Crystal & Symmetry & System & experiment & Functional & Result \\
\hline
BaSrIn4P4 & P-3m1, No. 164 & - & - & DFT-PBE & volume 27.8 Å³ per atom \\
potassium hexafluorostannate & P31c, No. 159 & - & - & DFT-r2SCAN & static dielectric constant 6.1 \\
cesium chromium triiodide & C2/c, No. 15 & - & CsCrI3 (β, Pbcn): ordered moment 3.16 μB (for Cr, 1.2 K, neutron diffraction) & r2SCAN+rVV10 & largest atomic moment 3.67 μB; magnetisation 0.00 T; lead of parallel spins over the best other order -9 meV per magnetic atom \\
Ca3Zn2Ga2 & C2/m, No. 12 & - & - & r2SCAN+rVV10 & net magnetic moment 0.00 μB per atom \\
ScTiC2 & R-3m, No. 166 & - & - & DFT-r2SCAN & volume 11.3 Å³ per atom \\
GaS & C2/m & - & GaS (hexagonal, P63/mmc): density 3.75 g/cm³ & r2SCAN+rVV10 & density 3.73 g/cm³; energy above competing phases 76 meV/atom; cohesive energy 3.75 eV/atom \\
In2Te3S2 & Cmc2_1, No. 36 & - & - & r2SCAN+rVV10 & density 5.16 g/cm³; energy above competing phases 52 meV/atom; cohesive energy 3.13 eV/atom \\
ScMgCu2 & Fm-3m, No. 225 & wavelength: 250, thickness: 10 & - & PBEsol, from the optical spectrum & plasma energy of the free electrons 5.67 eV \\
Pt2Ge & I4/mmm & - & - & isotropic Eliashberg theory in PBEsol & superconducting temperature by isotropic Eliashberg theory 0.0 K \\
ordered Zr0.25Ti0.75H & Cmmm, No. 65 & - & - & DFT-PBEsol & volume 10.4 Å³ per atom \\
Be(SeCN)2 & Fdd2, No. 43 & - & - & r2SCAN+rVV10 & volume 22.9 Å³ per atom \\
MgPt5P & P4/mmm & - & - & DFT-r2SCAN & net magnetic moment 0.00 μB per atom \\